{"compound": "β-N4Si3", "system": "C_N-C_Si pair, in its lowest form at each charge", "method": "DFT-r2SCAN", "remark": "not checked against measurements", "min eig(Pij), elastic dipole tensor, q = -1, EF − E_VBM = 0 (positive for expansion) [eV]": -11.0, "intermediate principal value of the elastic dipole tensor (positive = expansive) for charge state -1, Fermi level at the VBM [eV]": -3.1, "maximum eigenvalue of the elastic dipole tensor Pij for q = -1 and EF = E_VBM (positive = expansive) [eV]": 6.6}
{"compound": "bare Rh(111)", "system": "C atom (bonded to H, 2 C and Co; one of 3 alike) of intact adsorbed CoCp2, coverage 1.01 per nm²", "method": "PBEsol ΔSCF on r2SCAN+rVV10 geometries", "remark": "not checked against measurements; partly dissociated, with a bond stretched by over 18%; includes a rearrangement of the slab", "shift in C 1s core ionisation energy (binding energy plus adsorbate-free surface work function) relative to carbon attached to 4 H in CH4 gas [eV]": -1.12}
{"compound": "Bi(C2H7NO)(OH)(H2O)3²⁺ (aq)", "system": "pentagonal pyramidal, singlet, ligand bound by 1 alcohol OH and 1 amine N, protonated at coordinated alcohol O; ligand, in any protonation state: ethanolamine", "method": "ωB97M-V/SMD//B3LYP-D4 with no outer waters", "IAO charge on Bi [e]": 1.75, "intrinsic atomic orbital charge on the ethanolamine ligand [e]": 0.41, "IAO charge per coordinated H2O (avg.) [e]": 0.12, "q_IAO(OH ligand) [e]": -0.53, "charge of the most positive hydrogen atom in the intrinsic atomic orbital basis [e]": 0.434}
{"compound": "Si(100)-2×1 surface saturated with H–Si–Si–OH dimers, all oriented the same way within a row", "system": "Si atom (in a molecule with no bond to the surface; bonded to N and 3 C; one of 2 alike) of intact adsorbed SiMe3(NHSiMe3), coverage 0.85 per nm²", "method": "HSE06 ΔSCF on r2SCAN+rVV10 geometries", "remark": "its lab check passed, but had no case like this; the surface is metastable, as it has a lower form", "BE(Si 2p3/2) relative to E_vac of the surface prior to adsorption (single-line experimental calibration) [eV]": 105.10, "Si 2p3/2 core-level shift with respect to the substrate line [eV]": 1.42}
{"compound": "amorphous mixed oxide of indium, gallium and zinc in the atomic proportions 3:1:2", "system": "O atom (neighbours In at 2.05 Å (which has 5 O), In at 2.09 Å (6 O), In at 2.13 Å (6 O); 2.41 Å from the defect) at interstitial H (charge -1; as H on metal; nearest metals Zn at 1.7 Å, In at 1.9 Å, In at 2.2 Å, In at 2.8 Å and In at 3.2 Å)", "method": "r2SCAN ΔSCF", "remark": "not checked against measurements; a learned potential made the glass; usually not the lowest form at this charge; without the cell's charged background, about 0.2 eV higher per unit of positive charge", "O 1s core-level shift (CLS) from the mean O binding energy in the pristine film [eV]": -0.54}
{"compound": "HfF4(-111)", "system": "reaction HfCl3* + F* → Hf vacancy + HfFCl3(g) at a top Hf atom (originally bonded to 6 F), 1.78 nm² cell", "method": "r2SCAN+rVV10", "remark": "not checked against measurements; a state may be metastable", "desorption energy of the volatile etch product [eV]": 2.55}
{"compound": "Cd-substituted InAlP2 (P-4m2, 12.5% of the Al sublattice, dopant concentration 1.4×10²¹ cm⁻³)", "system": "ordered alloy, periodic array of neutral dopants, at the undoped r2SCAN lattice, no spin-orbit coupling", "method": "TASK on r2SCAN geometries", "remark": "not checked against measurements", "Γ→Z conduction valley energy at fraction 0.21 relative to the conduction band edge (undoped host) [eV]": 0.108, "doping-induced change in the separation from the CB minimum of the conduction valley at 0.21 along Γ→Z [eV]": -0.015, "energy of the R conduction valley above the CBM, undoped host [eV]": 0.102, "change on doping of the conduction-band valley energy at R relative to EC [eV]": -0.043}
{"compound": "α-cristobalite SiO2(101) with 4.9 single silanols per nm²", "system": "band of the O-H stretch of OH bonded to Hf and Si (one mode per cell) at the reacting site before the step O-HfCl2(OH)* + H2O → O-HfCl(OH)2* + HCl (earlier: HfCl4 binds at O-H and loses Cl as HCl, then H2O replaces the grafted group's Cl with OH, releasing HCl), 1.6 nm² cell", "method": "r2SCAN+rVV10", "average bond length for the stretching mode [angstrom]": 0.969, "Cartesian spring constant between the bonded atoms along the internuclear axis [eV/Å²]": 46.4}